Computed values

Task: estimate the r2SCAN result for Y2Co3Ru3B4 (P2/m).
Answer: Y 4d projected DOS at the Fermi level (states/eV per Y atom) 0.34, Co 3d projected DOS at the Fermi level (states/eV per Co atom) 0.60, Ru 4d projected DOS at the Fermi level (states/eV per Ru atom) 0.56 and B 2p projected DOS at the Fermi level (states/eV per B atom) 0.19

Task: estimate the r2SCAN result for TiPd14Ag intermetallic (P4/mmm, tetragonal).
Answer: Ti 3d projected DOS at the Fermi level (states/eV per Ti atom) 0.24, Pd 4d projected DOS at the Fermi level (states/eV per Pd atom) 1.08 and Ag 4d projected DOS at the Fermi level (states/eV per Ag atom) 0.070

Q: What does r2SCAN give for La2Rh12Sb7 (P-3)?
A: The La 5d projected DOS at the Fermi level (states/eV per La atom) is 0.71, the La 4f projected DOS at the Fermi level (states/eV per La atom) is 0.086, the Rh 4d projected DOS at the Fermi level (states/eV per Rh atom) is 0.90, the Sb 5s projected DOS at the Fermi level (states/eV per Sb atom) is 0.051 and the Sb 5p projected DOS at the Fermi level (states/eV per Sb atom) is 0.35.

Q: What does r2SCAN give for Ca6Rh2Ag intermetallic (Immm, orthorhombic)?
A: The Ca 3d projected DOS at the Fermi level (states/eV per Ca atom) is 0.36, the Rh 4d projected DOS at the Fermi level (states/eV per Rh atom) is 0.31 and the Ag 4d projected DOS at the Fermi level (states/eV per Ag atom) is 0.027.

Task: estimate the r2SCAN result for As4 Ni2 Pd2 Ti2 Zr1 (Pm, monoclinic).
Answer: Zr 4d projected DOS at the Fermi level (states/eV per Zr atom) 0.24, Ti 3d projected DOS at the Fermi level (states/eV per Ti atom) 0.42, Ni 3d projected DOS at the Fermi level (states/eV per Ni atom) 0.16, Pd 4d projected DOS at the Fermi level (states/eV per Pd atom) 0.086, As 4s projected DOS at the Fermi level (states/eV per As atom) 0.004 and As 4p projected DOS at the Fermi level (states/eV per As atom) 0.068

Task: estimate the r2SCAN+rVV10 result for Zr2VTe4 (C2/m).
Answer: Zr 4d projected DOS at the Fermi level (states/eV per Zr atom) 0.85, V 3d projected DOS at the Fermi level (states/eV per V atom) 0.36, Te 5s projected DOS at the Fermi level (states/eV per Te atom) 0.005 and Te 5p projected DOS at the Fermi level (states/eV per Te atom) 0.096

Q: What does r2SCAN give for CrNi3Ir intermetallic (P21/m, monoclinic)?
A: The Cr 3d projected DOS at the Fermi level (states/eV per Cr atom) is 0.77, the Ni 3d projected DOS at the Fermi level (states/eV per Ni atom) is 1.13 and the Ir 5d projected DOS at the Fermi level (states/eV per Ir atom) is 1.03.

Q: What does r2SCAN give for Sc6ZnIn intermetallic (P4/mmm, tetragonal)?
A: The Sc 3d projected DOS at the Fermi level (states/eV per Sc atom) is 0.94, the Zn 3d projected DOS at the Fermi level (states/eV per Zn atom) is 0.015, the In 5s projected DOS at the Fermi level (states/eV per In atom) is 0.006 and the In 5p projected DOS at the Fermi level (states/eV per In atom) is 0.15.